DFT results

[RPBE + transition-state theory with r2SCAN vibrations] Al3 Zr4 in P6/mmm, point defect V_Al (remark: the same calculation in r2SCAN missed its lab check on diffusion in compounds): log10 of the basal-plane defect diffusion coefficient in cm²/s at 300 °C = -10.9